DFT results

When hexagonal gallium nitride is calculated with at 0 K, r²SCAN, the largest clamped Pockels coefficient r is 0.56 pm/V, the largest clamped n³r is 7.3 pm/V and the clamped n³r over the permittivity along the field in the best direction is 0.69 pm/V.
When KYSiS₄ [P2₁] is calculated with at 0 K, r²SCAN, the largest clamped Pockels coefficient r is 2.30 pm/V, the clamped n³r over the permittivity along the field in the best direction is 2.00 pm/V and the largest clamped n³r is 21.5 pm/V.
When CsTaTeO₆ [P312] is calculated with at 0 K, r²SCAN, the largest clamped Pockels coefficient r is 3.92 pm/V, the largest clamped n³r over the permittivity along the field is 2.47 pm/V and the clamped n³r in the best direction is 25.1 pm/V.
When Ca₃Y(BO₃)₃ [Cm] is calculated with at 0 K, PBEsol, the largest clamped Pockels coefficient r is 6.58 pm/V, the largest clamped n³r is 35.3 pm/V and the largest clamped n³r over the permittivity along the field is 1.78 pm/V.
We ran at 0 K, r²SCAN on BaZnF4 [Cmc21] and found that its largest clamped Pockels coefficient r is 1.39 pm/V, its clamped n³r in the best direction is 5.2 pm/V and its largest clamped n³r over the permittivity along the field is 0.47 pm/V.
When SrLa₂ON₂ [P3m1] is calculated with at 0 K, r²SCAN+rVV10, the largest clamped Pockels coefficient r is 11.76 pm/V, the clamped n³r in the best direction is 178.9 pm/V and the largest clamped n³r over the permittivity along the field is 4.29 pm/V.
We ran at 0 K, r²SCAN on delta-aluminum hydroxide and found that its largest clamped Pockels coefficient r is 0.31 pm/V, its largest clamped n³r is 1.4 pm/V and its clamped n³r over the permittivity along the field in the best direction is 0.22 pm/V.
We ran at 0 K, r²SCAN on Ba₂MoO₅ [Pna2₁] and found that its largest clamped Pockels coefficient r is 7.80 pm/V, its clamped n³r in the best direction is 72.6 pm/V and its largest clamped n³r over the permittivity along the field is 2.44 pm/V.